First-principles data

Within HSE, HfTiAg (P4/mmm) (remark: doubtful: it includes the strain energy of another functional's geometry) is found to have a structural energy difference relative to the I4mm form of 3.89 meV/atom.